Simulation summary

Within r²SCAN+D3(BJ), a 2D sheet of Nb2W2O11 (No. 166) (2 monolayers) is found to have an ionization energy of 9.3 eV. Within DFT-HSE06, the (010) surface of Rb2AgTaS4 (No. 70) (6.8 Å thick) is found to have an ionization energy of 5.4 eV. Within DFT-HSE06, a 2D sheet of ZrTi2Sn2Se10 is found to have an ionization energy of 6.1 eV. Within DFT-r2SCAN, the (11-20) surface of HgSnS (No. 156) (9.9 Å thick) is found to have an ionization energy of 4.9 eV. Within DFT-r2SCAN, the (010) surface of HfTi2GeO8 (No. 71) (9.7 Å thick) is found to have an ionization energy of 7.6 eV. Within DFT-r2SCAN, the (11-20) surface of Al2NP (R3m) (5.2 Å film) is found to have an ionization energy of 5.4 eV. Within DFT-HSE06, the (010) surface of Ge3Si (No. 25) (film thickness: 19.5 Å, termination: H) is found to have an ionization energy of 4.5 eV. A 2D sheet of Sc2CF2 (No. 164) (2 monolayers) was studied in r²SCAN+D3(BJ), where its ionization energy equals 5.0 eV.